Computed values

At the DFT-HSE06 level, Hf3V2C3N2 in #139 shows a heat of formation of -1.08 eV per atom.